## WSi (P213)
DFT (r2SCAN) results
ρ_calc: 12.26 g/cc
energy relative to the most stable decomposition products: 75 meV atom⁻¹
cohesive energy: 6.48 eV/atom
DOS at the Fermi level: 0.52 per eV per atom

## MgZn(O2)2 (P2/m)
DFT (r2SCAN) results
ρ_calc: 4.39 g/cc
energy relative to the most stable decomposition products: 189 meV atom⁻¹
cohesive energy: 3.78 eV/atom

## Mg6SbPN2 (Imm2)
DFT (r2SCAN) results
ρ_calc: 3.52 g/cc
energy relative to the most stable decomposition products: 24 meV atom⁻¹
cohesive energy: 3.38 eV/atom

## NbO2F (Cc)
DFT (r2SCAN) results
ρ_calc: 4.04 g/cc
cohesive energy: 6.21 eV/atom
lab value: NbO2F (cubic, Pm-3m): density = 4 g/cm³ (298 K)